First-principles data

Within LAK, a neutral Al interstitial in Ga2AlP2As (P3m1) (24-atom cell, from the pure elements) (remark: doubtful: it includes the strain energy of another functional's geometry) is found to have an E_form of 5.26 eV. A H_i (q = 0) center in Mg3CTe (Pm-3m, #221) (35-atom cell, from the pure elements) was studied in DFT (PBE) (remark: doubtful: it includes the strain energy of another functional's geometry), where its E_form equals 0.79 eV. A Cd_Cr (q = 0) center in spinel CdCr2Se4 (Fd-3m, #227) (28-atom cell, from the pure elements) was studied in revTPSS (remark: doubtful: it includes the strain energy of another functional's geometry), where its E_form equals 1.20 eV. A neutral Si-on-Ge antisite in Ge3Si3N8 (R3) (28-atom cell, from the pure elements) was studied in DFT (PBEsol) (remark: doubtful: it includes the strain energy of another functional's geometry), where its E_form equals -2.50 eV. Within DFT (r2SCAN), a neutral Si interstitial in trigonal BaSi2 (P-3m1) (54-atom cell, Si-rich) is found to have an E_form of 2.88 eV. Within r2SCAN+rVV10, a neutral Ga-on-Sb antisite (site 3 of 3) in In4GaAs2Sb3 (Cm) (30-atom cell, from the pure elements) (remark: doubtful: it includes the strain energy of another functional's geometry) is found to have an E_form of 1.41 eV. A Cd_Te (q = 0) center in cubic CdTe (32-atom cell, Te-rich) was studied in DFT (r2SCAN) (remark: doubtful), where its E_form equals 4.72 eV. A neutral Te interstitial in Mo3S4SeTe (Cm) (27-atom cell, from the pure elements) was studied in r2SCAN+D3(BJ), where its E_form equals 4.93 eV. A neutral P-on-As antisite (site 2 of 5) in In5AlPAs5 (P1) (24-atom cell, from the pure elements) was studied in DFT (PBEsol) (remark: doubtful), where its E_form equals -0.03 eV. A neutral Ta-on-Si antisite (site 2 of 2) in YSi2TaO8 (I-4m2) (36-atom cell, from the pure elements) was studied in DFT (PBEsol), where its E_form equals 2.74 eV. A neutral Mo vacancy (site 1 of 2) in Mo3ReS8 (Imm2) (24-atom cell, from the pure elements) was studied in PBE+D3(BJ), where its E_form equals 6.27 eV. Within DFT (r2SCAN), a V_Si (q = 0) center (site 4 of 5) in Pt7PdGeSi7 (Pm, #6) (32-atom cell, from the pure elements) is found to have an E_form of 0.74 eV. A V_Ir (q = 0) center in C15 YIr2 (Fd-3m, #227) (24-atom cell, Ir-rich) was studied in DFT-LDA (remark: doubtful: it includes the strain energy of another functional's geometry), where its E_form equals 2.93 eV. A V_Si (q = 0) center (next to 1 Ge, 4 Si and 5 W) in W3GeSi5 (Fmm2, #42) (27-atom cell, from the pure elements) was studied in DFT (PBEsol), where its E_form equals 2.71 eV. A N_i (q = 0) center in Hf2TiC3 (P-3m1, #164) (24-atom cell, from the pure elements) was studied in DFT (r2SCAN), where its E_form equals 3.32 eV. A Zn_Sn (q = 0) center in ZnSnN2 (P-6m2, #187) (32-atom cell, from the pure elements) was studied in DFT (PBEsol), where its E_form equals 0.65 eV. Within SevenNet-0 (machine-learned potential), a V_Si (q = 0) center (site 1 of 3) in GeSi3C3Sn (P3m1, #156) (32-atom cell, from the pure elements) is found to have an E_form of 5.59 eV. A Pb_Te (q = 0) center in Pb3SeTe2 (P-3m1, #164) (24-atom cell, from the pure elements) was studied in SevenNet-l3i5 (machine-learned potential), where its E_form equals 1.69 eV. A Si_Sn (q = 0) center in ordered Sn0.2Si0.8C (P3m1, #156) (40-atom cell, from the pure elements) was studied in PET-MAD-S 1.6 (machine-learned potential), where its E_form equals -3.23 eV. Within LAK, an As_Al (q = 0) center in zinc-blende AlAs (32-atom cell, Al-rich) (remark: doubtful: it includes the strain energy of another functional's geometry) is found to have an E_form of 3.98 eV. A V_Ge (q = 0) center in MgGeNSb (P3m1, #156) (36-atom cell, from the pure elements) was studied in DFT-LDA (remark: doubtful: it includes the strain energy of another functional's geometry), where its E_form equals 1.80 eV. Within PBE+D3, a F_i (q = 0) center in rutile SnO2 (P42/mnm, #136) (24-atom cell, Sn-rich) (remark: doubtful: it includes the strain energy of another functional's geometry) is found to have an E_form of 1.28 eV. Within DFT-LDA, a V_Be (q = 0) center (site 5 of 5) in Be5ZnO6 (Cm, #8) (36-atom cell, from the pure elements) is found to have an E_form of 8.72 eV. Within LAK, a neutral O interstitial in YGaAl2N4 (P3m1) (32-atom cell, from the pure elements) (remark: doubtful: it includes the strain energy of another functional's geometry) is found to have an E_form of -1.05 eV.